According to r2SCAN, SnHgS2 (space group P-3m1, #164) has a conduction-band effective mass of 0.33 m_0.
According to r2SCAN, RbYbSe2 (space group P63/mmc, #194) has a conduction-band effective mass of 0.51 m_0.
According to optB88-vdW, C5H3Br2N (space group Fmm2, #42) (remark: doubtful) has a conduction-band effective mass of 2.45 m_0.
At the r2SCAN level, Mg2MoO5 (space group Cmcm, #63) shows a conduction-band effective mass of 1.39 m_0.